fluorinated monoclinic HfO2(001) surface with 7.6 bridging F atoms per nm², Cl atom (bonded to Al) of intact adsorbed AlCl3, 0.95 nm⁻² coverage by HSE06 ΔSCF on r2SCAN+rVV10 geometries (remark: not checked against measurements; one of several forms of this termination; the surface is metastable, as it has a lower form) → Cl 2p3/2 binding energy minus that of Cl bonded to Al in gaseous AlCl3 -1.97 eV
β-Si3N4(0001) with surface densities of 6.0 nm⁻² for NH2 and 6.0 nm⁻² for NH, band of the C-H stretch of CH2 bonded to two C (the higher in wavenumber of 2 such; one mode per cell) at the reacting site after the step Ru(chd)(CO)3 → Ru(chd)(CO)2* + CO (chd = 1,3-cyclohexadiene), slab model with a cell area of 1.5 nm² by rev-vdW-DF2 (remark: the product may have lower forms) → bond length averaged over the stretching bonds 1.103 Å
3C-SiC (F-43m, cubic), Al–C defect pair (AlSi–CSi), 3C polytype, charge 0, spin 1/2, about Cs symmetry, nucleus: Si with 4 C at 1.86 to 1.94 Å, 1.94 Å from the atom with the most spin, mean of 2 alike by r2SCAN on HSE06 geometries → spin density integrated over the atom's Voronoi cell 0.003 electrons
sinoite (Si2N2O), C–N defect pair (CN–NO), charge -1, spin 1/2, about C1 symmetry, nucleus: Si with 3 N at 1.62 to 1.76 Å and 1 C at 1.82 Å, 1.82 Å from the atom with the most spin by DD-PBE0 on HSE06 geometries → spin density integrated over the atom's Voronoi cell -0.001 electrons
2H-AlN, Na replacing Al (NaAl), charge 0, spin 1, about Cs symmetry, nucleus: Al with 4 N at 1.87 to 1.89 Å, 1.89 Å from the atom with the most spin, mean of 2 alike by DD-PBE0 on HSE06 geometries → ²⁷Al quadrupolar coupling constant 4.32 MHz, spin density integrated over the atom's Voronoi cell -0.003 electrons
loss of O from CH3C(C)O* giving CH3CC* + O* on Si-terminated MnP-type RhSi(011), axes b < a < c, pre-dosed with 15.2 Si per nm², periodic surface cell of 1.58 square nanometres by rev-vdW-DF2 (remark: the barrier may be too high, as the path starts above the reactants' lowest state; the surface itself rearranges) → C-O bond length in the transition state (breaking bond) 1.89 Å, rigid-slab imaginary frequency at the first-order saddle point, given as a positive number 358 1/cm, q_Bader(ads) at the TS -3.56 e, ZPE correction to Ea,fwd -0.07 eV
amorphous In-Zn oxide (In:Zn = 5:1), In atom (bonded to 5 O; 3.44 Å from the defect) at an O vacancy holding one H (charge -1; as H on metal; the missing O was bonded to 3 In; nearest metals In at 1.8 Å, In at 2.1 Å, In at 2.4 Å, In at 3.4 Å and In at 3.6 Å) by LAK on r2SCAN geometries (remark: such values missed their lab check, which had only other elements; a learned potential made the glass; it may ionize in a larger cell; metals trap two of the electrons, and in HSE06 such forms are almost never as stable as charge +1) → quadrupole coupling constant C_Q of ¹¹⁵In -387 MHz
anatase-structured TiO2–SnO2 ordered as a (100) superlattice, 3 and 1 cation planes in turn, stress-free, space group Pmma, the ideal anatase cell's axes, single domain at 0 K and fixed strain by DFT-LDA (remark: the same calculation in r2SCAN+rVV10 missed its lab check) → orientationally averaged static dielectric constant 41.0, static εr normal to the layers 48.6, static κ along the a axis 48.6, static κ along the b axis 53.6, static permittivity εc 20.9
Ir (Fm-3m, cubic), randomly distributed Pt_Ir substitutional defects, N_defects/N_sites = 25.0/100 by DFT (PBEsol) → typical spacing from one platinum atom to the closest other platinum atom 2.73 Å, typical distance d(Pt–Ir) to the closest Ir atom 2.71 Å, typical spacing from one iridium atom to the closest other iridium atom 2.68 Å
an Al vacancy near the interface of Si3N4 on the polar faces of Al0.25Ga0.75N, 3.9 Å into the Al0.25Ga0.75N from interface 2, the N face, (000-1), of Al0.25Ga0.75N against Si3N4, at a site bonded to 4 N, Fermi level at the VBM of Al0.25Ga0.75N, against fcc Al by HISS (remark: one site in one model; the defect moves or rebonds away from this site; not converged with the cell's size; a hybrid's energy for a metal is a doubtful reference; not checked against measurements) → formation energy (q = -3) 17.15 eV
a-SiO2 with one OH per six Si and one extra Co atom, in charge state +3, EF = (E_VBM + E_CBM)/2, averaged over the most favourable site per cell by r2SCAN+rVV10 on r2SCAN geometries (remark: not checked against measurements; the glass is a bond-switching model; charge or spin leaves the guest in some cells) → E_sol (ref. bulk Co) 7.41 eV, solution energy (atomic Co reference) 2.52 eV
amorphous GaZnO_x (Ga/Zn = 1/2), O atom (bonded to 2 Ga and 1 Zn; 2.86 Å from the defect) at an O vacancy holding one H (charge -1; as H on metal; the missing O was bonded to 1 Ga and 2 Zn; nearest metals Zn at 1.3 Å, Zn at 2.0 Å, Ga at 2.7 Å, Ga at 3.2 Å and Ga at 3.4 Å) by r2SCAN meta-GGA (remark: such values missed their lab check; a learned potential made the glass; metals trap two of the electrons, and in HSE06 such forms are almost never as stable as charge +1) → ¹⁷O C_Q 5.80 MHz, quadrupolar asymmetry parameter ηQ 0.53